Simulation summary

a-InGaZnO4 at a low density of 4.75 g/cm³, O atom (bonded to 2 Ga and 1 Zn; 3.54 Å from the defect) at interstitial H (charge -1; as a hydroxyl; nearest metals Zn at 2.5 Å, In at 2.8 Å, Ga at 2.9 Å, In at 2.9 Å and Ga at 3.5 Å); r²SCAN (remark: not checked against measurements; a learned potential made the glass; it may ionize in a larger cell; metals trap two of the electrons, and in HSE06 such forms are almost never as stable as charge +1; includes a lasting rearrangement of the glass; without the cell's charged background, about 0.2 eV higher per unit of positive charge; with the core hole its sign may differ); initial-state O 1s binding energy relative to the average for oxygen in the defect-free film: 0.35 eV; defect-induced initial-state shift in the O 1s binding energy of the same atom: 0.03 eV
amorphous oxide with a metal composition of In:Ga:Zn = 2:1:1, O atom (bonded to 4 In; 2.91 Å from the defect) at an O vacancy holding one H (charge -1; as H on metal; the missing O was bonded to 3 In and 1 Zn; nearest metals Zn at 1.8 Å, In at 2.2 Å, In at 2.7 Å, In at 2.8 Å and In at 3.4 Å); r²SCAN (remark: not checked against measurements; a learned potential made the glass; it may ionize in a larger cell; metals trap two of the electrons, and in HSE06 such forms are almost never as stable as charge +1; without the cell's charged background, about 0.2 eV higher per unit of positive charge; with the core hole its sign may differ); initial-state O 1s binding energy relative to the average for oxygen in the defect-free film: 0.95 eV; defect-induced initial-state shift in the O 1s binding energy of the same atom: 0.20 eV
amorphous In-Ga oxide (In:Ga = 1:2), O atom (bonded to 1 In and 2 Ga; 3.26 Å from the defect) at an O vacancy holding one H (charge +1; as H on metal; the missing O was bonded to 4 In; nearest metals In at 2.1 Å, In at 2.2 Å, In at 2.3 Å, Ga at 3.3 Å and In at 3.6 Å); r²SCAN (remark: not checked against measurements; a learned potential made the glass; without the cell's charged background, about 0.2 eV higher per unit of positive charge; with the core hole its sign may differ); initial-state O 1s binding energy relative to the average for oxygen in the defect-free film: 0.06 eV; defect-induced initial-state shift in the O 1s binding energy of the same atom: -0.10 eV
amorphous In-Ga-Zn oxide (In:Ga:Zn = 1:1:4), O atom (bonded to 1 In and 3 Zn; 3.61 Å from the defect) at interstitial H (charge +1; as a hydroxyl; nearest metals Zn at 2.3 Å, Zn at 2.4 Å, Zn at 2.5 Å, Zn at 2.6 Å and In at 2.7 Å); r²SCAN (remark: not checked against measurements; a learned potential made the glass; without the cell's charged background, about 0.2 eV higher per unit of positive charge; with the core hole its sign may differ); initial-state O 1s binding energy relative to the average for oxygen in the defect-free film: 0.27 eV; defect-induced initial-state shift in the O 1s binding energy of the same atom: 0.09 eV